First-principles data

Crystal & Symmetry & System & Theory & Calculated E$_{g}$^dir [eV] \\
\hline
ICl$_{3}$ & P$\bar{1}$, triclinic & at 6 GPa & HSE06+D3 & 2.574 \\
2H delafossite AgAlO$_{2}$ & - & +0.75% uniaxial strain along [1-100] & DFT-r2SCAN & 3.012 \\